First-principles data

O at a vacancy trap on the B sublattice of hexagonal ZrB$_2$ (space group P6/mmm, No. 191) was studied in RPBE on rescaled r²SCAN geometries (remark: not checked against measurements), where its log10 of the vacancy-to-host-atom ratio at which half of the oxygen is trapped at 100 °C equals -41.8, its log10 of the vacancy-to-host-atom ratio at which half of the oxygen is trapped at 400 °C equals -23.4 and its log10 of the vacancy-to-host-atom ratio at which half of the oxygen is trapped at 800 °C equals -14.9.
the elementary step Ru(CH$_2$CHCHCH$_2$)(CO)$_3$* → Ru(CH$_2$CHCHCH)(CO)$_3$* + H* on CH$_2$CHCHCH$_2$-covered Ru(0001) with 1.9 preadsorbed CH$_2$CHCHCH$_2$ per nm² (1.59 nm² cell) was studied in optB88-vdW//rev-vdW-DF2 (remark: the same calculation in rev-vdW-DF2 missed its lab check on clean surfaces' barriers), where its apparent activation energy relative to the gas-phase reactant equals -3.54 eV and its difference in gas-referenced transition-state energy between the covered and clean surfaces (covered − clean) equals 0.12 eV.